DFT results

According to MS-B86bl, BaFeO2H [P4/mmm] (spins parallel) has a DOS within ~0.4 eV of E_F of 0.330 states/eV per atom, a spin polarisation of the electronic states near the Fermi level of -36.32 % and a maximum atom-resolved spin moment of 3.029 Bohr magnetons.